Crystal & Space group & Case & Method & Remark & Result \\
\hline
BaIrRh$_2$In$_4$(10-10) surface & #166 & 3.9 Å thick film & r2SCAN+SOC & doubtful: it includes the strain energy of another functional's geometry & γ$_{surf}$ 0.99 J/m^2 \\
TaSi2 & P3212 & V substituting for Si, 1 in 18 & r2SCAN+SOC & - & energy of substitution 1.24 eV \\
AlNbO$_4$(100) surface & #109 & 9.7 Å thick film & SevenNet-0 (machine-learned potential) & - & γ$_{surf}$ 0.84 J/m^2 \\
LaRhIn(10-10) surface & #189 & 13.1 Å thick film & r2SCAN & - & N(E) within ~0.2 eV of E$_F$ 0.692 states/eV per atom \\
MgCuSiO4 & Imma & - & PBEsol & - & computed band gap 0.00 eV \\
Mg$_2$VNi$_9$ & #123 & - & r2SCAN+rVV10 & doubtful: the average over energy may be far from the value at the Fermi level itself, and can even change the other way & N(E) within ~0.4 eV of E$_F$ 0.667 states/eV per atom; spin polarisation near the Fermi level -49.53 % \\
BaPtBi & #187 & - & HSE06 & - & N(E) within ~0.4 eV of E$_F$ 0.539 states/eV per atom \\
RuPtNi$_2$Si$_8$ & #2 & point defect Co$_\text{Ni}$, sublattice concentration 1/6 & HSE06 & - & N(E) within ~0.4 eV of E$_F$ 0.194 states/eV per atom \\